r2SCAN+DMFT at 600 K with a fixed double counting, paramagnetic, from the conductivity under 0.5 eV predicts that the Fe-Cr-Al compound Fe2CrAl (F-43m, cubic) (double counting: fixed, bands: r2scan, kelvin: 600, wavelength: 5000) has a plasma energy from the DMFT conductivity integrated up to 0.5 eV of 3.44 eV. r2SCAN+DMFT at 600 K with a fixed double counting, paramagnetic, from the conductivity under 0.5 eV predicts that L12 MnNi3 (Pm-3m, cubic) has a plasma energy from the DMFT conductivity integrated up to 0.5 eV of 4.82 eV. r2SCAN+DMFT at 600 K with a fixed double counting, paramagnetic, from the conductivity under 0.5 eV predicts that Hf2Mn3Ni (R-3m) has a plasma energy from the DMFT conductivity integrated up to 0.5 eV of 4.29 eV. r2SCAN+DMFT at 600 K with no U on the anions, paramagnetic, from the conductivity under 0.5 eV gives epsilon-Ti2N (P42/mnm) a plasma energy from the DMFT conductivity integrated up to 0.5 eV of 3.99 eV. r2SCAN+DMFT at 600 K with a fixed double counting, paramagnetic, from the conductivity under 0.5 eV gives the praseodymium manganese germanide PrMn2Ge2 (I4/mmm, tetragonal) a plasma energy from the DMFT conductivity integrated up to 0.5 eV of 2.88 eV. r2SCAN+DMFT at 600 K with a fixed double counting, paramagnetic, from the conductivity under 0.5 eV gives the manganese germanide Mn13Ge2 (P-1, triclinic) a plasma energy from the DMFT conductivity integrated up to 0.5 eV of 3.82 eV. r2SCAN+DMFT at 600 K with a fixed double counting, paramagnetic, from the conductivity under 0.5 eV predicts that the yttrium cobalt boride Y3Co13B2 (P6/mmm, hexagonal) has a plasma energy from the DMFT conductivity integrated up to 0.5 eV of 4.60 eV. r2SCAN+DMFT at 600 K with no U on the anions, paramagnetic, from the conductivity under 0.5 eV predicts that Ti3GeN2 (P63/mmc) has a plasma energy from the DMFT conductivity integrated up to 0.5 eV of 4.52 eV. r2SCAN+DMFT at 600 K with no U on the anions, paramagnetic, from the conductivity under 0.5 eV gives the vanadium oxide V6O13 (C2/m, monoclinic) a plasma energy from the DMFT conductivity integrated up to 0.5 eV of 1.66 eV. r2SCAN+DMFT at 600 K with a fixed double counting, paramagnetic, from the conductivity under 0.5 eV predicts that Heusler Co2TiSi has a plasma energy from the DMFT conductivity integrated up to 0.5 eV of 3.24 eV. r2SCAN+DMFT at 600 K with a fixed double counting, paramagnetic, from the conductivity under 0.5 eV predicts that the Hf-Mn compound HfMn3 (I4mm, tetragonal) (double counting: fixed, bands: r2scan, kelvin: 600, wavelength: 5000) has a plasma energy from the DMFT conductivity integrated up to 0.5 eV of 4.43 eV. r2SCAN+DMFT at 600 K with a fixed double counting, paramagnetic, from the conductivity under 0.5 eV predicts that Dy2Cr2Fe12Al3 (R-3m) has a plasma energy from the DMFT conductivity integrated up to 0.5 eV of 3.80 eV.